Crystal	Symmetry	Case	Functional	Remark	Direction-averaged surface stress (tensile positive) [N/m]
BiMgO(AsO₄)	P-1	(100) slab, BiO termination above O	r2SCAN	-	0.3
YbRh2Ge2	I4/mmm	(103) surface, ending in Rh over Ge	r2SCAN	-	-0.1
Ba₂TeF₂(101) slab	I4/mmm	Ba termination above F	r2SCAN+rVV10	-	-0.1
Pd5InSe	P4/mmm	(001) surface, ending in half a plane of Se over 2 Pd	r2SCAN	-	1.8
PrCuSb₂(001) slab	P4/nmm	half a plane of Sb termination above Pr	r2SCAN	-	0.1
LaBi	Fm-3m	(111) surface, ending in half a plane of La over Bi	r2SCAN+rVV10	-	-0.3
C14 SrMg₂(10-10) slab	P6₃/mmc	Sr₂Mg termination above 2 Mg	r2SCAN	-	0.5
UFe₂Si₂(101) slab	I4/mmm	half a plane of U termination above Fe	r2SCAN	-	-0.4
MnP-type ruthenium monophosphide(001) slab	-	P termination above Ru	r2SCAN	-	2.4
Ba₄RhO₆(10-11) slab	R-3c	half a plane of Rh termination above 2 O	r2SCAN	-	-0.5
BiO2	C2/c	(100) surface, ending in half a plane of Bi over O	r2SCAN	-	-1.3
FeCoGe4	Cmmm	(111) surface, ending in 2 Ge over FeCo	r2SCAN	-	-0.9
Ca2Pd2Ga	C2/c	(11-1) surface, ending in Ga over Ca	r2SCAN	-	0.8
BaAgSb(0001) slab	P6₃/mmc	half a plane of Ba termination above AgSb	r2SCAN+rVV10	The ionisation energy lies outside the usual range, so it may be wrong	0.1
tetragonal barium metatitanate(110) slab	-	half a plane of O termination above BaTiO	r2SCAN	-	-0.4
YCuS₂(100) slab	Pnma	CuS termination above Y	r2SCAN	-	-0.1
Sc₃Ni₂Si₄(100) slab	Pnma	half a plane of Sc termination above Sc	r2SCAN	-	1.0
CaIrO₃ (calcium iridate)	Pnma	(001) slab, 2 O termination above O	r2SCAN	-	1.8
NaErSe₂(10-11) slab	R-3m	half a plane of Na termination above Se	r2SCAN	4f levels left out	0.2
anti-CdI2-type disilver monofluoride(10-10) slab	-	half a plane of F termination above Ag	r2SCAN	-	0.8
SrTiO₃ (strontium titanium trioxide)	P2₁/m	(001) slab, O termination above Sr	r2SCAN	-	0.0
Y₆RuI₁₀(011) slab	P-1	I termination above I, I, Y, Y and Y	r2SCAN+rVV10	-	0.0
PrOs₄B₄(100) slab	P4₂/n	half a plane of Pr termination above Os	r2SCAN	-	0.5
MnNi5	Cmmm	(010) surface, ending in 2 Ni over MnNi	r2SCAN	-	2.0